Simulation summary

Q: What does MACE-MPA-0 (machine-learned potential) give for SnGePb₃ in Cm, No. 8?
A: The V/N is 37.0 Å³ per atom.